DFT results

We ran PBE+D3(BJ) on VPtTe<sub>4</sub> in P2/m (-1.6% strain applied along the [100] axis) and found that its net magnetic moment μ is 0.3 Bohr magnetons per atom.
We ran GGA-PBEsol on NaKMnF<sub>4</sub> in I4mm and found that its net magnetic moment μ is 0.7 Bohr magnetons per atom.
We ran GGA-PBE on AuRuC<sub>2</sub>O<sub>6</sub> in R-3 and found that its net magnetic moment μ is 0.1 Bohr magnetons per atom.
We ran LAK on La<sub>2</sub>FeAlO<sub>6</sub> in P4/mmm (remark: doubtful) and found that its net magnetic moment μ is 0.3 Bohr magnetons per atom.
When LaFeAl2O6 in Fm-3m is calculated with r²SCAN (remark: not the ground state), the net magnetic moment μ is 0.5 Bohr magnetons per atom.
When ScBi<sub>2</sub>FeO<sub>6</sub> in R3 (+2% (0001) biaxial strain, out-of-plane dimension fixed) is calculated with GGA-PBEsol (remark: not the ground state), the net magnetic moment μ is 0.5 Bohr magnetons per atom.
We ran WC on samarium monosulphide in Fm-3m (+1% strain applied along the [110] axis) and found that its net magnetic moment μ is 2.9 Bohr magnetons per atom.
We ran PBE+U on LaMn<sub>5</sub>Co<sub>2</sub>O<sub>12</sub> in C2/m and found that its net magnetic moment μ is 1.2 Bohr magnetons per atom.
We ran GGA-PBE on Y<sub>2</sub>CoP<sub>3</sub> in P6/mmm and found that its net magnetic moment μ is 0.0 Bohr magnetons per atom.
We ran HSEsol on VNbSe4 in P21/c (spins alternating (001) planes) and found that its net magnetic moment μ is 0.0 Bohr magnetons per atom.
We ran HSEsol on La<sub>2</sub>Mn<sub>2</sub>O<sub>3</sub>Se<sub>2</sub> in I4/mmm (FM ordering) and found that its net magnetic moment μ is 1.1 Bohr magnetons per atom.
When MnNiO<sub>2</sub> in C2/m is calculated with GGA-PBE, the net magnetic moment μ is 0.0 Bohr magnetons per atom.
We ran PBE+U on Ca<sub>4</sub>Mn<sub>9</sub>O<sub>17</sub> in C2 and found that its net magnetic moment μ is 1.2 Bohr magnetons per atom.
When VNbO<sub>4</sub> in I-4m2 is calculated with GGA-PBE, the net magnetic moment μ is 0.3 Bohr magnetons per atom.
When TaTiV<sub>2</sub>O<sub>8</sub> in Cm ((001) biaxial strain, ε = -1%) is calculated with r2SCAN+D3(BJ), the net magnetic moment μ is 0.2 Bohr magnetons per atom.
We ran WC on KFe<sub>2</sub>Sb<sub>2</sub> in I4/mmm and found that its net magnetic moment μ is 0.8 Bohr magnetons per atom.
We ran rev-vdW-DF2 on VNbSe<sub>2</sub>S<sub>2</sub> in P3m1 and found that its net magnetic moment μ is 0.1 Bohr magnetons per atom.
We ran LDA on β-FeB in Pnma (-1.6% biaxial strain in the (001) plane) and found that its net magnetic moment μ is 0.5 Bohr magnetons per atom. Experiment gives unstrained FeB (Pnma) a saturation moment per atom of 0.56 μB (extrapolated to 0 K).
When HFeSe<sub>2</sub> in Pnnm ((100) biaxial strain, ε = +4.5%) is calculated with LDA, the net magnetic moment μ is 0.2 Bohr magnetons per atom.
We ran rSCAN on AgCuCoSn in F-43m and found that its net magnetic moment μ is 0.4 Bohr magnetons per atom.
When VSSe in P-3m1 is calculated with GGA-PBE, the net magnetic moment μ is 0.3 Bohr magnetons per atom.
When MnHgS<sub>2</sub> in P-4m2 is calculated with HSE (remark: not the ground state), the net magnetic moment μ is 1.2 Bohr magnetons per atom.
When orthorhombic dicobalt silicide is calculated with r²SCAN, the net magnetic moment μ is 0.5 Bohr magnetons per atom.
When Bi<sub>2</sub>FeAlO<sub>6</sub> in R3 (+2.25% strain along [0001], no Poisson relaxation) is calculated with GGA-PBEsol (remark: not the ground state), the net magnetic moment μ is 0.5 Bohr magnetons per atom.
When FeGa<sub>2</sub>Te<sub>4</sub> in P-42m is calculated with r2SCAN+rVV10, the net magnetic moment μ is 0.0 Bohr magnetons per atom.
We ran HSEsol on VReTe<sub>4</sub> in P-6m2 (under an applied pressure of 3 GPa) and found that its net magnetic moment μ is 0.3 Bohr magnetons per atom.
When ScVAs<sub>2</sub>I<sub>2</sub> in Cm is calculated with vdW-DF-cx, the net magnetic moment μ is 0.3 Bohr magnetons per atom.
We ran r²SCAN on Sb<sub>2</sub>RuFeO<sub>6</sub> in R3 and found that its net magnetic moment μ is 0.4 Bohr magnetons per atom.
We ran rSCAN on FePb<sub>2</sub>TaO<sub>6</sub> in Pmna (remark: not the ground state) and found that its net magnetic moment μ is 0.5 Bohr magnetons per atom.
When Ni<sub>9</sub>Al<sub>2</sub>Ge in P4/mmm is calculated with GGA-PBEsol (remark: doubtful), the net magnetic moment μ is 0.1 Bohr magnetons per atom.
When manganese diselenide in Fd-3m is calculated with PBE+rVV10L, the net magnetic moment μ is 1.0 Bohr magnetons per atom. In experiments on MnSe2 (P-3m1), the saturation moment per atom is 1.3 μB (monolayer, film, approximate, MBE-grown on GaSe-seeded GaAs).
We ran LDA on V2O2Se in I41md and found that its net magnetic moment μ is 0.4 Bohr magnetons per atom.